optB88-vdW//rev-vdW-DF2 predicts that Ru(CO)4* dissociation into Ru(CO)3* and CO* on H-precovered Ru(0001) (9.8 H/nm²) (in-plane cell area 1.02 nm²) (remark: the same calculation in rev-vdW-DF2 missed its lab check on clean surfaces' barriers; the clean surface's value is doubtful) has an energy of the transition state less that on the clean surface, both relative to the gas of 0.54 eV.
rev-vdW-DF2 predicts that the reaction chd* → cyclo[CH2CHCHCHCHCH]* + H* on Rh(111) precovered with 3.0 PF3 per nm² (1.01 nm² cell, chd: 1,3-cyclohexadiene) (remark: this method missed its lab check on clean surfaces' barriers; the saddle is mainly another motion than the bond's breaking; the clean surface's value is doubtful) has an energy of the transition state less that on the clean surface, both relative to the gas of 0.16 eV.